Computed values

We ran HSE06 + spin-orbit coupling on p-type conduction in cubic perovskite rubidium lead trichloride and found that its Seebeck coefficient at 300 K (doping 1e+18 per cm³) is 265 μV/K, its Seebeck coefficient at 300 K (doping 1e+19 per cm³) is 102 μV/K and its Seebeck coefficient at 300 K (doping 1e+20 per cm³) is 29 μV/K.
We ran HSE06 + spin-orbit coupling on CB electrons in KNa₃WO₅ (space group C2/m, No. 12) (remark: The electrons are so heavy that they may hop rather than move in bands, which the calculation assumes) and found that its highest power factor over relaxation time (300 K) is 11 ×10¹⁰ W/(m K² s), its highest power factor over relaxation time (600 K) is 14 ×10¹⁰ W/(m K² s) and its highest power factor over relaxation time (900 K) is 14 ×10¹⁰ W/(m K² s).
When CrNb₄S₈ (space group P6₃/mmc, No. 194) is calculated with r2SCAN meta-GGA, the vibrational free energy (50 K) is 50 meV/atom, the vibrational free energy (100 K) is 48 meV/atom, the vibrational free energy (200 K) is 38 meV/atom, the vibrational free energy (298 K) is 19 meV/atom, the vibrational free energy (600 K) is -78 meV/atom and the vibrational free energy (1000 K) is -266 meV/atom.
When MnPdTeO₆ (space group P3̄1c, No. 163) (at 600 K) is calculated with r2SCAN+U, the lattice thermal conductivity within one 100 nm grain (a) is 5.5 W/(m K), the lattice thermal conductivity within one 100 nm grain (b) is 5.5 W/(m K) and the lattice thermal conductivity within one 100 nm grain (c) is 2.2 W/(m K).